Calculations on a silver interstitial (Ag_i) in iridium monosilicide (Pnma) with PBEsol on r²SCAN geometries (remark: not checked against measurements; it pushes an atom of Ir off its site) yield a heat of solution of Ag from bulk silver of 2.93 eV.